compound  space group  case  functional  remark  result
extra Rh atom in organosilicate glass (SiCOH) whose bridges are one-quarter CH₂  -  charge q = 0, average of all cells  DFT (r2SCAN)  the glass is a bond-switching model  atoms-in-molecules charge of Rh at the migration TS 0.11 e; M_tot at the migration TS 1 Bohr magnetons; shortest interatomic distance to Rh at the migration transition state 1.76 Å; E_strain of the glass (transition state of migration) 0.43 eV
rhodium interstitial in amorphous Nb₂O₅  -  charge state +3, averaged over the lowest-energy site in each cell  DFT (r2SCAN)  a learned potential made the glass  Bader charge of Rh 1.42 e; total magnetization 0.0 Bohr magnetons
iridium (Ir)  Fm3̄m  decohesion at a (111) layer of rhodium atoms substituting for iridium, 1 Rh per 4 primitive in-plane unit cells (planar density 3.91 × 10¹⁴ cm⁻²), electrically neutral cell, cleaved between layers initially 2.22 Å apart, Rh on the relaxed fracture surface  DFT (r2SCAN)  -  Bader charge on Rh 0.09 e; minimum Rh-Ir distance 2.69 Å; height of rhodium relative to the outermost substrate atom 0.03 Å
an extra Rh atom in amorphous HfAl2O5  -  charge -1, mean over cells' lowest sites  DFT (r2SCAN)  a learned potential made the glass  Bader charge of Rh -0.56 e; total magnetization 0.0 Bohr magnetons
bare Rh(111) surface  -  surface Rh atom (bonded to 9 Rh, and to Ru of the adsorbate; level with the adsorbate-free surface's top heavy atom; one of 2 alike) beside intact adsorbed Ru(EtCp)2, at a coverage of 1.01/nm²  r2SCAN on r2SCAN+rVV10 geometries  partly dissociated, with a bond stretched by over 18%  ground-state QTAIM charge of Rh -0.10 e; Bader charge of Rh with the core hole (hole charge included) -0.21 e
zirconium(IV) carbide (ZrC)  Fm3̄m  one added atom of rhodium, in a C site, the original C pushed off it  DFT (r2SCAN)  -  Bader charge on Rh -1.11 e; μ(Rh) 0 Bohr magnetons; Ω_rel 20.6 Å³; minimum Rh-C distance 2.10 Å; minimum Rh-Zr distance 2.54 Å